DFT results

brownmillerite-type Sr2In2O5 | evGW0 from r2SCAN | smallest direct gap from eigenvalue self-consistent GW0 3.07 eV
Ba3Sb2P [P-62m] | strained cells' stresses (r2SCAN) | longitudinal modulus used as AMSET input 54 GPa
Sm3AlS6 [Cmc2_1] | r2SCAN | density ρ 4.63 g/cm3 | energy above the convex hull of competing phases -4 meV per atom
AgIn2AsS2 [I-4m2] | r2SCAN | volume per atom 25.9 Å^3/atom